First-principles data

* layer of atomic H on the Mo(110) surface, hydrogen coverage 14.3 nm⁻²: r²SCAN+rVV10 on rescaled rev-vdW-DF2 geometries (remark: the same calculation in rev-vdW-DF2 missed its lab check on pure metals) mean adsorption energy per H atom (H taken from gaseous ½ H2, negative if exothermic) -0.80 eV